First-principles data

With PBEsol, we obtain for Ru diffusion along the coincidence interface of Cu(111) with Ru(0001) (matched at 13:12 surface cells, rotated by 16.1°, Ru strained by -2.7% and -2.7%) (remark: the same calculation in r2SCAN missed its lab check; an idealized interface) an E(substitutional Ru) − E(most stable Ru state there) of 0.00 eV and a ΔE(Ru_Cu–V_Cu) vs. the lowest-energy Ru configuration there of 0.89 eV.

Calculations on diffusion of Ru along the fcc Rh Σ5 (210)[001] symmetric tilt GB with RPBE (remark: the same calculation in r2SCAN missed its lab check) yield an E(substitutional Ru) − E(most stable Ru state there) of 0.00 eV and an E(Ru interstitial or interstitialcy) − E(most stable Ru state there) of 1.08 eV.